Computed values

bare Mo(110), surface Mo atom (bonded to 10 Mo, and to O of the adsorbate; level with the adsorbate-free surface's top heavy atom; one of 2 alike) beside intact adsorbed hexafluoroacetylacetone (enol), coverage 0.89 per nm²; r²SCAN+rVV10; shortest Mo–Mo bond length 2.62 Å; longest Mo–Mo bond length 3.20 Å; Mo(surface)-O(adsorbate) bond distance 2.56 Å